Calculated properties

formula  symmetry  case  method  remark  result
Pb$_4$Sn$_{11}$VTe$_{16}$  #8  -  r2SCAN+rVV10  the magnetic order is undecided  largest atomic magnetic moment 2.71 μB; saturation magnetisation μ_0M_s 0.03 T; unsigned degree of spin polarisation at E$_F$ 48 %; energy of the lowest non-ferromagnetic order relative to the ferromagnetic state 0.0 meV per magnetic atom
Bi4Te5S  R-3m  (10-14) surface  r2SCAN+rVV10  -  surface formation energy 0.5 J/m2
Na2Zn2Si2O7  Ama2  -  r2SCAN+rVV10  -  K$_0$ 75 GPa
CdSbO$_2$F  #14  -  HSE06 hybrid DFT  -  calculated electronic band gap 4.0 eV
Mg$_2$ZnO$_3$  #36  -  r2SCAN+U, scaled to measurement  -  photoluminescence (PL) emission energy of divalent manganese from r2SCAN with a Hubbard U correction 2.44 eV
Ti$_8$CN$_7$(100)  #225  -  r2SCAN meta-GGA  -  surface formation energy 1.5 J/m2
Er$_2$Ni$_5$B$_4$  #12  -  r2SCAN meta-GGA  4f moments left out  total magnetic moment per atom 0.0 μB per atom
Rh$_3$Cu$_5$  #166  -  r2SCAN meta-GGA  -  modulus of rigidity 72 GPa; Young's modulus of elasticity 192 GPa